DFT results

With LDA, we obtain for tetragonal ordered AgCd0.5Mg0.5 (P4/mmm, #123) a density of states within about 0.2 eV of the Fermi energy of 0.262 states/eV per atom.
With r2SCAN, we obtain for cubic Hf3VN4 (Pm-3m, #221) (remark: doubtful) a density of states within about 0.2 eV of the Fermi energy of 0.602 states/eV per atom, a Voigt–Reuss–Hill shear modulus of 167.6 GPa, an isotropic Young's modulus in the Voigt–Reuss–Hill (VRH) scheme of 422.6 GPa, a single-crystal elastic constant C11 of 597.2 GPa, a single-crystal elastic constant C12 of 143.1 GPa and a single-crystal elastic constant C44 of 136.5 GPa.